formula, space group, case, functional, energy per unit area to pull the two half-crystals rigidly apart by 2.2 Å [J/m2], unrelaxed cleavage energy at full separation [J/m2]
molybdenum silicide MoSi2, "I4/mmm, tetragonal", "(001) cleavage with N replacing Si atoms at the fracture plane, C11b, N areal density 2.44 atoms/nm², i.e. 1 per 4 primitive cells of the cleavage plane, no net charge, cleavage between layers separated by 1.33 Å, symmetric Si termination", r2SCAN, 3.761, 4.048